First-principles data

Within PBEsol, CuBiTe₂ in R3m is found to have a lattice constant a of 4.339 Å, a lattice constant c of 23.19 Å, a density of 6.954 g/cm³ and a mean distance to the nearest neighbour of 2.683 Å.
Within Stillinger-Weber (force field), ordered Cd₀.₃₇₅Zn₀.₆₂₅S in P3m1 (+3% axial strain along [1-100] at fixed cross-section) is found to have an energy relative to the unstrained cell of 8.376 meV/atom and a uniaxial stress, positive in tension of 4.111 GPa.
L11 NiCu in R-3m was studied in EAM (force field), where its volume equals 11.4 Å³ per atom.
TlCu₂TaS₄ in Ama2 (-2.4% biaxial strain parallel to (001)) was studied in PBEsol, where its mean electron effective mass equals 1.30 electron masses.
Within rev-vdW-DF2, Ge₂ScGaTe₅ in R3m is found to have a volume of 28.2 Å³ per atom.
Ta₅CrC₃N₃ in Imm2 was studied in PBEsol, where its density equals 12.73 g/cm³, its mean distance to the nearest neighbour equals 2.032 Å, its lattice constant a equals 5.778 Å, its lattice constant b equals 9.011 Å, its lattice constant c equals 5.187 Å and its mean distance from the Cr site to its 3 nearest neighbours equals 1.931 Å.
ordered Sb₂Se₁.₅S₁.₅ in Pmn2₁ (-2.4% biaxial strain parallel to (010)) was studied in PBE+D3(BJ), where its longest distance from Se to its first shell of neighbours equals 3.004 Å and its strain normal to the (010) plane equals 2.826 %.
YAg₄In in F-43m was studied in LDA, where its formation energy equals -0.29 eV per atom.
SrCaZr2O6 in Cmmm was studied in r2SCAN, where its mean electron effective mass equals 0.55 electron masses.
Hf3ZrC4 in Cmmm (+1.5% uniaxial strain along [100]) was studied in PBEsol, where its longest distance from Hf to its first shell of neighbours equals 2.324 Å and its mean transverse strain equals -0.315 %.
Within PBEsol, Ta₄Ge₃C in Pm is found to have a formation energy of 0.14 eV per atom.
Within PBEsol, InGaAl₂Sb₄ in Pm (uniaxially strained by -0.5% along [001]) (remark: doubtful: the gap is so narrow that the bands may be inverted) is found to have a hole mass (harmonic mean over directions) of 0.089 m_e.
Within r2SCAN, Hf₂ZrO₆ in I4/mmm (at 4 GPa) is found to have a lattice constant a of 3.556 Å, a lattice constant c of 15.09 Å, a density of 9.474 g/cm³ and a mean distance to the nearest neighbour of 2.174 Å.
Si5C3Ge2 in R3m (-1% biaxial strain in the (0001) plane) was studied in PBEsol, where its density of states within about 0.2 eV of the Fermi level equals 0.241 states/eV per atom.
Zn4SnSiO8 in C2/m was studied in PBEsol, where its mean distance from the Zn site to its first shell of neighbours equals 2.053 Å.
K₂HgAs in P6₃/mmc was studied in PET-MAD-S 1.6 (machine-learned potential), where its formation energy equals -0.37 eV per atom.
ordered Ge₀.₇₅Si₀.₂₅O₂ in P2 (+4.5% axial strain along [100] at fixed cross-section) was studied in mBJ, where its computed smallest direct gap equals 3.324 eV.
CaFe₂S₄ in I4₁/amd (at 3 GPa) was studied in PBE, where its change in volume equals -6.212 %.
Within LDA, ordered FeSe₀.₂₅Te₀.₇₅ in P4mm is found to have a density of states within about 0.2 eV of the Fermi level of 0.676 states/eV per atom, a spin polarisation near the Fermi level of 17.01 % and a largest spin moment on one atom of 2.303 μB.
wurtzite Si₀.₅Ge₀.₅ was studied in r2SCAN, where its computed smallest direct gap equals 0.787 eV.
ordered In₀.₅Al₀.₅N in P3m1 (uniaxially strained by -3% along [0001]) was studied in PBE+D3(BJ), where its volume equals 12.8 Å³ per atom.
Within PBEsol, PtPdSi2 in P21/m (-2% biaxial strain in the (001) plane) is found to have a volume of 14.4 Å³ per atom.
BaSrHfTiO₆ in F-43m was studied in SevenNet-l3i5 (machine-learned potential), where its formation energy equals -3.23 eV per atom.
rhombohedral barium titanate in R3m was studied in PBEsol, where its computed smallest direct gap equals 2.647 eV. As measured, BaTiO3 (P4mm) has a smallest direct gap of 3.05 eV (298 K, optical absorption).